[PBEsol] LaPdAlGa [Amm2], 1:1 superlattice: formation energy per atom = -0.76 eV per atom
[HSE06] Mo3W3Si2 [R-3], 2:2 superlattice: DOS near E_F (about ±0.4 eV) = 0.369 states/eV per atom
[LDA] ZrSeHI, two-dimensional (2D) nanosheet (remark: doubtful): electron affinity = 2.77 eV
[r2SCAN] LaSc2Si [Cmcm]: crystal density = 4.201 g cm⁻³, mean nearest-neighbor separation = 2.953 Å, lattice constant a = 4.322 Å, b = 21.20 Å, lattice parameter c = 4.433 Å, avg. distance from Sc to its 10 NNs = 3.168 Å
[MVS] Nd2CdHg [P4/mmm], 1:1 superlattice: DOS near E_F (about ±0.4 eV) = 2.684 states/eV per atom, electron spin polarization in an energy window around E_F = 77.67 %, maximum spin magnetic moment on a single atom = 3.462 Bohr magnetons
[Stillinger-Weber (force field)] HgCdSSe [R3m]: compression modulus = 58 GPa
[SevenNet-0+D3(BJ) (machine-learned potential)] Sr2Ag2Bi2Se3S3 [P-1], 2:2 superlattice: G_H = 17.88 GPa, polycrystalline Young's modulus (Hill) = 47.40 GPa, Poisson's ratio ν_H in the Hill approximation = 0.326, longitudinal wave velocity of the polycrystalline aggregate = 3.313 km s⁻¹, transverse wave speed c_T in a polycrystalline solid = 1.684 km s⁻¹, Debye temperature (elastic) = 192.0 K
[PBEsol+D3(BJ)] Mg2SnSiN4 [Cm], 1:1 superlattice (remark: doubtful: it includes the strain energy of another functional's geometry): formation energy per atom = -0.80 eV per atom
[PBEsol] Nb2NiRu [Pmma], 4:4 superlattice: DOS near E_F (about ±0.4 eV) = 1.008 states/eV per atom
[rev-vdW-DF2] Ga2Bi2SeS [Cm], 1:1 superlattice (remark: doubtful: the gap is so narrow that the bands may be crossed or inverted): computed VBM–CBM gap = 0.09 eV
[HSE06] CdTiAlGa [Pmmm], 1:1 superlattice: volume = 16.7 Å^3/atom
[PBEsol] Mn2VSi [F-43m] (remark: doubtful): computed VBM–CBM gap = 0.00 eV